First-principles data

the 12-formula-unit cell of α-PbO2-phase TiO2 containing 4 Mg and 8 Sb in place of Ti atoms (lowest in energy of the arrangements tried, relaxed to σ_ij = 0, P-1 space group) was studied in r2SCAN+rVV10 (remark: not checked against measurements; the α-PbO2-type cell's phonons weren't tested), where its shortest lattice constant equals 4.642 Å, its middle lattice constant equals 5.109 Å, its longest lattice constant equals 5.627 Å, its volume per formula unit equals 33.35 Å³ and its largest displacement from an ideal site equals 0.19 Å.